First-principles data

1. MgLaPt2Al2 (P-3m1): r²SCAN phonon-limited basal-plane resistivity at 300 K 21.82 uOhm cm, ρc (phonon-limited, 300 K) 105.7 uOhm cm, λep 0.609, electron mean free path at 300 K 5.553 nm
2. TaZrCGe (P-6m2): r²SCAN phonon-limited basal-plane resistivity at 300 K 40.67 uOhm cm, ρc (phonon-limited, 300 K) 88.67 uOhm cm, λep 0.806, electron mean free path at 300 K 3.263 nm
3. Ta2Ru (P4/mmm): GGA-PBEsol phonon-limited basal-plane resistivity at 300 K 45.42 uOhm cm, ρc (phonon-limited, 300 K) 79.70 uOhm cm, λep 0.774, electron mean free path at 300 K 3.102 nm
4. HfTi2B6 (P6/mmm), on the lattice of HfZr2B6: r²SCAN phonon-limited basal-plane resistivity at 300 K 9.838 uOhm cm, ρc (phonon-limited, 300 K) 11.59 uOhm cm, λep 0.144, electron mean free path at 300 K 24.50 nm